{"compound": "ordered Sn0.4Ge0.6Se0.4Te0.4S0.2", "space_group": "Cm", "method": "DFT-PBE", "remark": "doubtful: it includes the strain energy of another functional's geometry", "energy of mixing from Sn2Ge3Se2Te3 and Sn2Ge3Se2S3 in the Cm structure [meV/atom]": 6.040}